First-principles data

Formula	Space group	Case	Method	Remark	Surface energy [J/m²]
rock-salt sodium hydride	-	(110) surface plane, thickness t = 10.2 Å	LDA	-	0.59
Ni2In3	P-3m1	(10-10) surface plane, thickness t = 3.8 Å	LDA	-	1.69
FeNiGeSi	P21	(100) surface plane, thickness t = 13.6 Å	GGA-PBE	doubtful	1.18
α-WB	I41/amd	(110) surface, 5.5 Å film	GGA-PBE	doubtful: it includes the strain energy of another functional's geometry	2.61
RuPdGe2	P21	(100) surface plane, thickness t = 14.7 Å	GGA-PBEsol	doubtful: it includes the strain energy of another functional's geometry	1.23
dihafnium sulfide	P63/mmc	(10-10) surface plane, thickness t = 11.7 Å	vdW-DF-cx	doubtful: it includes the strain energy of another functional's geometry	2.51
Fe6Co5Ni	Cmmm	(010) surface plane, thickness t = 5.9 Å	PET-OMat-S (machine-learned potential)	-	2.32
MgCuAl2	Cmcm	(010) surface, 9.2 Å film	PBE+D3	doubtful: the cell isn't fully relaxed	1.37
Ga2InP2As	Imm2	(010) surface, 12.0 Å film	r²SCAN	-	0.86
cobalt aluminide	R-3m	(10-10) surface plane, thickness t = 5.4 Å	GGA-PBE	doubtful: it includes the strain energy of another functional's geometry	1.91
In4GaSb5	Imm2	(100) surface plane, thickness t = 9.1 Å	GGA-PBEsol	-	0.46
ScB2N3	C2/m	(100) surface plane, thickness t = 10.9 Å	PET-OMAD-S (machine-learned potential)	-	0.41
OsSbSe	P21/c	(001) surface plane, thickness t = 5.9 Å	GGA-PBE	doubtful: it includes the strain energy of another functional's geometry	1.05
ZrPtGe	F-43m	(110) surface plane, thickness t = 4.3 Å	GGA-PBEsol	-	1.96
CsTlClBr	P4mm	(110) surface, 6.9 Å film	GGA-PBE	-	0.06
w-BN	P63mc	(10-10) surface, 13.2 Å film	PET-OMAD-S (machine-learned potential)	-	2.28
TiMoN	I41md	(110) surface plane, thickness t = 5.9 Å	PET-MAD-S 1.6 (machine-learned potential)	-	3.16
KO3Cl phase II	R3m	(11-20) surface, 8.6 Å film	r²SCAN	-	0.18
niobium arsenide	I41md	(110) surface plane, thickness t = 7.3 Å	GGA-PBE	doubtful: it includes the strain energy of another functional's geometry	1.85
B27 titanium monosilicide	-	(100) surface plane, thickness t = 9.6 Å	GGA-PBEsol	doubtful: it includes the strain energy of another functional's geometry	2.77
HgZnSSe	P3m1	(11-20) surface, 6.1 Å film	GGA-PBEsol	-	0.27
MnCu	R-3m	(10-10) surface plane, thickness t = 4.9 Å	GGA-PBEsol	doubtful	2.62
In2MoO6	P42/mnm	(001) surface plane, thickness t = 4.8 Å	PET-MAD-S 1.6 (machine-learned potential)	-	1.62
Sb4Se3Te3	C2/m	(010) surface plane, thickness t = 6.2 Å	PET-OMat-S (machine-learned potential)	-	0.33